DFT results

1. monoclinic HfO2 (P21/c), C on O's site next to Lu on Hf's site, charge +3, at a 3-fold site of O, C1 symmetry, local vibrational mode: the 2nd highest of 3, an asymmetric O-C-O stretch: r²SCAN (remark: its lab check passed, but had no case like this; the structure may be metastable in r2SCAN) harmonic isotopic shift Δν relative to ¹²C on ¹³C labeling of the defect's C atom -30.4 cm^-1, harmonic isotopic shift on replacing ¹⁶O with ¹⁸O at a site 1.33 Å from the defect's C -15.9 cm^-1
2. wurtzite gallium(III) nitride, Al–H complex (Al(Ga)–H(i)), charge +1, Cs symmetry, local vibrational mode: the highest of 6, mainly a stretch of N-H: r²SCAN H→D isotope shift of the defect's harmonic vibrational frequency -967.2 cm^-1, ν(H)/ν(D) (harmonic, H → D at the defect) 1.375, Δω_harm (¹⁴N → ¹⁵N at an N site 1.01 Å from the defect H) -6.7 cm^-1
3. c-silicon, C–Ga complex (C(Si)–Ga(Si)), charge -1, C3v symmetry, local vibrational mode: the 2nd highest of 2: r²SCAN harmonic isotopic shift Δν relative to ¹²C on ¹³C labeling of the defect's C atom -14.0 cm^-1
4. 4H-silicon carbide, O–H complex (O(C)–H(i)), 4H polytype, charge -1, C1 symmetry, local vibrational mode: the 4th highest of 4, an asymmetric Si-O-Si stretch: r²SCAN (remark: may lie within the host's longitudinal optical band) change in harmonic wavenumber when one silicon-28 atom 1.62 Å from the defect's oxygen is replaced by silicon-30 -3.9 cm^-1